Compound  Space group  Case  Theory  Remark  Result  measured
antiferrodistortive TiEuO3  -  -  DFT (PBE)  -  E_f -3.16 eV atom⁻¹  -
LiVO2  P63mc  -  r2SCAN+U  -  average volume per atom 9.7 Å³ per atom  -
In3Au4Pt2Gd3  No. 139  -  r2SCAN meta-GGA  -  maximum local magnetic moment 7.07 μB; volume magnetization μ_0M 0.34 T; absolute value of the spin polarization at E_F 1 %  -
CuFeMn  No. 129  -  r2SCAN meta-GGA  -  mass per unit volume 7.59 g/cc; energy of cohesion 3.89 eV atom⁻¹; density of states at the Fermi energy 0.52 per eV per atom  -
ZnBaOS  No. 63  -  r2SCANh  -  magnetic moment per atom 0.00 μ_B/atom  -
MoSrO3  No. 221  -  DFT (PBEsol)  -  E_f -2.50 eV atom⁻¹  -
LiOsWO6  P42nm  -  r2SCAN+rVV10  -  maximum local magnetic moment 1.16 μB; volume magnetization μ_0M 0.00 T; E(lowest non-FM order) − E(FM) -137 meV per magnetic atom  -
FeTi4Ge3  No. 140  -  DFT (PBEsol)  -  E_f -0.66 eV atom⁻¹  -
Bi2O2S  No. 58  -  HSE06 hybrid DFT  -  calculated direct band gap 1.85 eV  -
CoK5O2Se  No. 123  -  r2SCAN+rVV10  -  mass per unit volume 2.53 g/cc; E_hull (compound itself excluded from the hull) -25 meV/atom; energy of cohesion 3.27 eV atom⁻¹  -
AgSe3I  No. 53  -  HSE06 hybrid DFT  -  calculated direct band gap 2.23 eV  -
MnNaCs2Br6  No. 139  -  r2SCAN+U  -  magnetic moment per atom 0.40 μ_B/atom  -
pyrochroite Mn(OH)2  P-3m1  -  r2SCAN meta-GGA  -  E_f -1.39 eV atom⁻¹  formation enthalpy = -695.4 kJ/mol (298 K, precipitate)
Ru2BaO5F2  No. 5  -  r2SCAN+rVV10  -  E_f -1.56 eV atom⁻¹  -
AgCsTe  No. 63  -  HSEsol  -  magnetic moment per atom 0.00 μ_B/atom  -
In2Ca4Te5  No. 166  -  HSE06 hybrid DFT  -  calculated direct band gap 1.27 eV  -
Ag2Lu  No. 139  -  r2SCAN meta-GGA  -  incompressibility 92 GPa  -
K6Mn7Sb3O18  P-1  -  r2SCAN+U  -  E_f -1.90 eV atom⁻¹  -
PdV3C  No. 221  -  r2SCAN meta-GGA  -  incompressibility 208 GPa  -
ScCdCsTe3  No. 63  -  HSE06 hybrid DFT  -  calculated energy gap 1.85 eV  -
FeIn2O5H  No. 160  -  r2SCAN+rVV10  -  E_f -1.69 eV atom⁻¹  -
Pt2LaSi2  No. 139  -  DFT (PBE)  -  mass per unit volume 10.27 g/cc; E_hull (compound itself excluded from the hull) 51 meV/atom; energy of cohesion 5.95 eV atom⁻¹; density of states at the Fermi energy 0.38 per eV per atom  -
Fe2Rb4S5  No. 2  -  DFT (PBE)  -  maximum local magnetic moment 2.99 μB; volume magnetization μ_0M 0.00 T; E(lowest non-FM order) − E(FM) -421 meV per magnetic atom  -
SnPdTi  No. 62  spin polarization neglected  r2SCAN meta-GGA  -  E_f -0.49 eV atom⁻¹  -
MnCuNaTe2  No. 187  -  r2SCAN meta-GGA  -  average volume per atom 25.9 Å³ per atom  -
Ga2PbO4  No. 40  -  r2SCAN+rVV10  -  modulus of elasticity in shear 32 GPa; Young's modulus E 84 GPa  -
AlMnF5  No. 63  -  DFT (PBE)  -  magnetic moment per atom 0.00 μ_B/atom  -
PuZnBa2O6  No. 225  -  r2SCAN meta-GGA  -  magnetic moment per atom 0.00 μ_B/atom  -
FeMgNa2H6  No. 164  -  r2SCAN meta-GGA  -  mass per unit volume 1.95 g/cc; E_hull (compound itself excluded from the hull) 3 meV/atom; energy of cohesion 2.52 eV atom⁻¹  -
LuDyS3  No. 155  -  HSE06 hybrid DFT  4f levels left out  calculated direct band gap 3.64 eV  -
AlKO2  No. 33  -  DFT (PBE)  -  calculated direct band gap 3.85 eV  -
RhSeCl  No. 186  -  r2SCAN+rVV10  -  calculated difference between the minimum direct gap and the fundamental band gap of the freestanding monolayer 0.20 eV; monolayer ionization potential 6.34 eV; work function difference ΔΦ between the two faces of a free-standing layer 0.68 eV; calculated band gap shift of the free-standing single layer relative to the bulk 0.51 eV; net magnetic moment per unit area of a freestanding monolayer 0 μB per nm²  -